Calculated properties

In at the Ga position adjacent to Si at the Ga position (InGa–SiGa) in wurtzite gallium nitride (space group P63mc) (charge +1, C1 symmetry, local vibrational mode: the 5th highest of 7, in a phonon gap) was studied in r2SCAN meta-GGA (remark: its lab check passed, but had no case like this), where its isotope shift of the harmonic wavenumber (³⁰Si in place of ²⁸Si at the defect's Si) equals -5.9 cm-1 and its isotope shift of the harmonic wavenumber (¹⁵N in place of ¹⁴N at an N 1.76 Å from the defect's Si) equals -1.8 cm-1. Within r2SCAN meta-GGA, Si at the In position adjacent to H in an interstitial position (Si(In)–H(i)) in ZB indium phosphide (charge 0, C3v symmetry, local vibrational mode: the 2nd highest of 7, a bend or wag of H across its bond to Si, 2-fold degenerate) is found to have an isotope shift of the harmonic wavenumber (D in place of the defect's H) of -256.3 cm-1 and a harmonic H/D wavenumber ratio (D in place of the defect's H) of 1.399.